Computed values

Q: What does DFT (r2SCAN) give for Sc6GeSe5 in C2/m?
A: The E_f is -1.72 eV per atom.

Task: estimate the r2SCAN+rVV10 result for nevskite (bismuth monoselenide) in P-3m1.
Answer: E_f -0.36 eV per atom
Experiment gives it a formation enthalpy of -44 kJ/mol (298.15 K, solution calorimetry).